Calculated properties

According to r²SCAN, the N_C-V_C complex in 4H-SiC (C_h–C_k site pair, M(q = +2) = 1 μ_B, M(q = +1) = 0 μ_B) (remark: the pair isn't bound at some charges) has an offset ΔQ of the potential energy curve minima for charge states +2 and +1 of 3.16 amu^½ Å and a largest atomic displacement between the +2 and +1 charge states of 0.29 angstrom.
At the r2SCAN ΔSCF level, the Hf_Al-Hf_Al complex in alpha-Al2O3 [R-3c] (charge -2, atom: O with 2 Al at 1.72 to 1.84 Å and 2 Hf at 2.02 Å, 2.0 Å from the defect) (remark: such values missed their lab check) shows an O 1s core-level shift relative to the perfect crystal of -1.54 eV, an O 1s BE shift due to initial-state effects, relative to the perfect lattice of -1.28 eV and a ΔE_B(O 1s) due to final-state effects (vs. the pristine host) of -0.26 eV.
At the binary-encounter-Bethe (BEB) theory on G0W0 levels//ωB97X-D3(BJ) level, gaseous PCl2(NCO) (name: dichloro(isocyanato)phosphine) (remark: not checked against measurements) shows a total ionization cross section at an incident electron energy of 100 eV of 13.8 Å², a total ionization cross section at an incident electron energy of 200 eV of 11.0 Å², a total ionization cross section at an incident electron energy of 500 eV of 6.48 Å² and a total ionization cross section at an incident electron energy of 1000 eV of 3.93 Å².
At the rev-vdW-DF2 level, SiH3SiHSiH3 adsorbed on Si-terminated MnP-type RhSi(011) (axes b < a < c) precovered with 12.6 Si per nm² (1.58 nm² cell) (remark: this method missed its lab check on clean surfaces; the search may have missed a lower arrangement of the layer) shows a formation energy (reference species: SiH4(g), H2(g)) of -0.90 eV.
At the PBEsol on rescaled r2SCAN geometries level, a freestanding 0.48-nm-thick (110)-oriented thin film of AlSc [Pm-3m] (2 atomic layers thick, [1-10] transport direction, T = 300 K) (remark: not checked against measurements) shows a conductance per unit width in the ballistic limit of 4.51 G₀/nm, a specific ballistic conductance G_b/A of 0.739 ×10¹⁵ S/m², a ratio of ballistic conductance per cross-sectional area to that of the bulk of 1.94 and a σ/σ_bulk (same constant τ) of 1.68.
At the r2SCAN with semicore states level, an O atom (bonded to 3 In and 1 Ga at 2.08 to 2.17 Å) in a-In-Ga-O (cation ratio In:Ga = 2:1) (sample 6, generated by quenching, no defect introduced) (remark: such values missed their lab check; a learned potential made the glass) shows a ¹⁷O quadrupolar coupling constant C_Q of 0.66 MHz.
At the RPBE//rev-vdW-DF2 level, the reaction Sc(N(CH3)2)3* → Sc(CH3NCH2)(N(CH3)2)2* + H* on Al/Sc-terminated Al3Sc(111) precovered with 10.3 H per nm² (2.03 nm² surface supercell) (remark: the surface itself rearranges) shows an activation energy from the adsorbed reactant of 1.30 eV.
According to LAK ΔSCF on r2SCAN geometries, an O atom (neighbours Ga at 1.83 Å (which has 4 O), Ga at 1.84 Å (4 O), Zn at 1.94 Å (4 O); 2.25 Å from the defect) at an O vacancy (charge 0; the missing O was bonded to 2 Ga and 1 Zn; nearest metals Ga at 1.4 Å, Ga at 1.7 Å, Zn at 2.3 Å, Ga at 3.1 Å and Ga at 3.1 Å) in amorphous Ga-Zn oxide (Ga:Zn = 2:1) (remark: not checked against measurements; a learned potential made the glass) has an O 1s core-level binding energy shift relative to the O average in the defect-free film of 0.32 eV.